formula & symmetry & system & method & result \\
\hline
MgAs$_2$ & I4$_1$22, #98 & Zr substitutional on As & the study of a defect (r²SCAN, along one configuration coordinate) & defect emission linewidth (FWHM) at T = 300 K 0.24 eV; defect Huang-Rhys factor S 8.4 \\
NbB$_3$ & C2/c, #15 & (001) face & DFT (r2SCAN) & WF 6.33 eV \\